MnNiAl$_4$ in No. 139 | optB88-vdW | density of states within about 0.2 eV of the Fermi energy 0.357 states/eV per atom
RuNi$_3$Ge$_2$Si$_2$ in No. 6 | GGA-PBEsol | density of states within about 0.2 eV of the Fermi energy 0.256 states/eV per atom
TaRu in No. 123, started as P4/mmm | TPSS | density of states within about 0.2 eV of the Fermi energy 0.995 states/eV per atom | average v$_F$ 4.868 10⁵ m/s
RuCo3Si4 in R3 | r²SCAN+rVV10 | density of states within about 0.2 eV of the Fermi energy 0.406 states/eV per atom | spin polarization ratio near the Fermi energy -50.18 % | largest atomic spin magnetic moment 0.487 μ_B
LiIr in No. 187 | r²SCAN | density of states within about 0.2 eV of the Fermi energy 0.604 states/eV per atom
AuCu3-type ScIn3 in Pm-3m, -1.2% uniaxial strain along [111] | DFT-LDA (remark: doubtful) | density of states within about 0.2 eV of the Fermi energy 0.512 states/eV per atom | average v$_F$ 5.693 10⁵ m/s
ordered NiGe$_{0.5}$Si$_{0.5}$ in No. 26 | r²SCAN | density of states within about 0.2 eV of the Fermi energy 0.279 states/eV per atom
NbW6 in Fmmm, -1% uniaxial strain along [100] | GGA-PBEsol (remark: doubtful: the k-mesh, or the interpolation on it, may be too coarse) | density of states within about 0.2 eV of the Fermi energy 0.402 states/eV per atom
Mn$_2$HgSeTe$_2$ in No. 156, on the lattice of Zn2HgSeTe2 | PW91 | density of states within about 0.2 eV of the Fermi energy 0.313 states/eV per atom | spin polarization ratio near the Fermi energy -43.95 % | largest atomic spin magnetic moment 4.223 μ_B
ordered CoGa$_{0.5}$Al$_{0.5}$ in No. 123, +1.6% biaxial strain in the (100) plane, other dimensions held | GGA-PBEsol | density of states within about 0.2 eV of the Fermi energy 0.539 states/eV per atom | average v$_F$ 2.546 10⁵ m/s | E(ε) − E(0) 7.884 meV/atom | mean biaxial stress (tension positive) 6.442 GPa
W$_2$Ti$_2$Si$_3$Ge in No. 25, -1% biaxial strain in the (010) plane | GGA-PBE | density of states within about 0.2 eV of the Fermi energy 0.382 states/eV per atom
vanadium disulfide, ultrathin sheet | PW91 (remark: doubtful) | density of states within about 0.2 eV of the Fermi energy 0.755 states/eV per atom | largest atomic spin magnetic moment 0.185 μ_B